First-principles data

At the r²SCAN+rVV10 level, an S atom (bonded to O of the surface) of adsorbed atomic S on amorphous HfO2 bearing 6.7 OH groups per square nanometer (θ = 0.84 nm⁻²) (remark: one small patch, and a learned potential made the glass; a bond of the surface opens) shows a S(adsorbate)-O(surface) bond distance of 1.74 angstrom and a height above the topmost non-hydrogen atom of the adsorbate-free surface of -0.8 angstrom.